Calculated properties

Ga2Pt2YBa (space group P-3m1, no. 164)
functional: r2SCAN
interband contribution to ε2 at 3 eV: 9.5
interband contribution to ε2 at 5 eV: 6.7

Co2CaB2N (space group I4/mmm, no. 139)
functional: r2SCAN
interband contribution to ε2 at 3 eV: 14
interband contribution to ε2 at 5 eV: 4.7

Pt4Ti3 (space group R-3, no. 148)
functional: r2SCAN
interband contribution to ε2 at 0.5 eV: 78
interband contribution to ε2 at 0.75 eV: 53
interband contribution to ε2 at 1 eV: 40
interband contribution to ε2 at 1.25 eV: 39
interband contribution to ε2 at 1.5 eV: 30
interband contribution to ε2 at 2 eV: 23

PtSr2Sb2 (space group C2/m, no. 12)
functional: r2SCAN+rVV10
interband contribution to ε2 at 0.5 eV: 15
interband contribution to ε2 at 0.75 eV: 12
interband contribution to ε2 at 1 eV: 11
interband contribution to ε2 at 1.25 eV: 13
interband contribution to ε2 at 1.5 eV: 14
interband contribution to ε2 at 2 eV: 9.8

PtRh5Ta2 (space group Pbam, no. 55)
functional: r2SCAN
interband contribution to ε2 at 0.5 eV: 13
interband contribution to ε2 at 0.75 eV: 22
interband contribution to ε2 at 1 eV: 32
interband contribution to ε2 at 1.25 eV: 33
interband contribution to ε2 at 1.5 eV: 29
interband contribution to ε2 at 2 eV: 39

FeNi4Cu (space group Pmmm)
functional: r2SCAN
interband contribution to ε2 at 0.5 eV: 53
interband contribution to ε2 at 0.75 eV: 34
interband contribution to ε2 at 1 eV: 31
interband contribution to ε2 at 1.25 eV: 32
interband contribution to ε2 at 1.5 eV: 30
interband contribution to ε2 at 2 eV: 24

BaMg2Si (space group P4/nmm)
functional: r2SCAN
interband contribution to ε2 at 0.5 eV: 13
interband contribution to ε2 at 0.75 eV: 20
interband contribution to ε2 at 1 eV: 10
interband contribution to ε2 at 1.25 eV: 11
interband contribution to ε2 at 1.5 eV: 17
interband contribution to ε2 at 2 eV: 23

Ti4SiN3 (space group P63/mmc, no. 194)
functional: r2SCAN
interband contribution to ε2 at 3 eV: 6.8
interband contribution to ε2 at 5 eV: 8.4

TiTa2Nb2B6 (space group Cmmm)
functional: r2SCAN
interband contribution to ε2 at 0.5 eV: 61
interband contribution to ε2 at 0.75 eV: 45
interband contribution to ε2 at 1 eV: 37
interband contribution to ε2 at 1.25 eV: 32
interband contribution to ε2 at 1.5 eV: 26
interband contribution to ε2 at 2 eV: 19

Pd7O8 (space group Pm-3, no. 200)
functional: r2SCAN
interband contribution to ε2 at 3 eV: 8.8
interband contribution to ε2 at 5 eV: 2.9

ZnV (space group Cmme, no. 67)
functional: r2SCAN
interband contribution to ε2 at 3 eV: 27
interband contribution to ε2 at 5 eV: 7.6

GaNi7P2 (space group I4/mmm, no. 139)
functional: r2SCAN
interband contribution to ε2 at 0.5 eV: 48
interband contribution to ε2 at 0.75 eV: 42
interband contribution to ε2 at 1 eV: 51
interband contribution to ε2 at 1.25 eV: 45
interband contribution to ε2 at 1.5 eV: 31
interband contribution to ε2 at 2 eV: 18

NbMoRhPt (space group Pmmm)
functional: r2SCAN
interband contribution to ε2 at 0.5 eV: 43
interband contribution to ε2 at 0.75 eV: 31
interband contribution to ε2 at 1 eV: 35
interband contribution to ε2 at 1.25 eV: 38
interband contribution to ε2 at 1.5 eV: 39
interband contribution to ε2 at 2 eV: 41

ZrMgSc2N (space group P4/mmm, no. 123)
functional: r2SCAN
interband contribution to ε2 at 0.5 eV: 7.8
interband contribution to ε2 at 0.75 eV: 20
interband contribution to ε2 at 1 eV: 22
interband contribution to ε2 at 1.25 eV: 24
interband contribution to ε2 at 1.5 eV: 19
interband contribution to ε2 at 2 eV: 14

Ir2VNbCa (space group I-4m2, no. 119)
functional: r2SCAN
interband contribution to ε2 at 3 eV: 10
interband contribution to ε2 at 5 eV: 15

BaYIn2 (space group P4/mmm)
functional: r2SCAN
interband contribution to ε2 at 3 eV: 9.0
interband contribution to ε2 at 5 eV: 5.1

ordered Ba0.5Sr0.5Ni2Ge (space group P-6m2, no. 187)
functional: r2SCAN
interband contribution to ε2 at 0.5 eV: 5.7
interband contribution to ε2 at 0.75 eV: 7.6
interband contribution to ε2 at 1 eV: 9.3
interband contribution to ε2 at 1.25 eV: 13
interband contribution to ε2 at 1.5 eV: 13
interband contribution to ε2 at 2 eV: 9.4

Al4AgPt3Ca2 (space group P-4m2, no. 115)
functional: r2SCAN
interband contribution to ε2 at 3 eV: 4.8
interband contribution to ε2 at 5 eV: 6.3

CoFeTi4 (space group P4/mmm, no. 123)
functional: r2SCAN
interband contribution to ε2 at 0.5 eV: 57
interband contribution to ε2 at 0.75 eV: 33
interband contribution to ε2 at 1 eV: 26
interband contribution to ε2 at 1.25 eV: 26
interband contribution to ε2 at 1.5 eV: 30
interband contribution to ε2 at 2 eV: 26

AlSrF6 (space group Fm-3m, no. 225)
functional: r2SCAN
interband contribution to ε2 at 3 eV: 0.36
interband contribution to ε2 at 5 eV: 0.00

Ag3Sb (space group Pmmn, no. 59)
functional: r2SCAN
interband contribution to ε2 at 3 eV: 15
interband contribution to ε2 at 5 eV: 4.9

V3Ti2B6 (space group Cmmm, no. 65)
functional: r2SCAN
interband contribution to ε2 at 0.5 eV: 63
interband contribution to ε2 at 0.75 eV: 47
interband contribution to ε2 at 1 eV: 41
interband contribution to ε2 at 1.25 eV: 29
interband contribution to ε2 at 1.5 eV: 24
interband contribution to ε2 at 2 eV: 19

PtNiMo (space group Imm2, no. 44)
functional: r2SCAN
interband contribution to ε2 at 3 eV: 30
interband contribution to ε2 at 5 eV: 8.7

YSc3Zn4 (space group P4/mmm)
functional: r2SCAN
interband contribution to ε2 at 0.5 eV: 24
interband contribution to ε2 at 0.75 eV: 6.6
interband contribution to ε2 at 1 eV: 8.5
interband contribution to ε2 at 1.25 eV: 20
interband contribution to ε2 at 1.5 eV: 20
interband contribution to ε2 at 2 eV: 17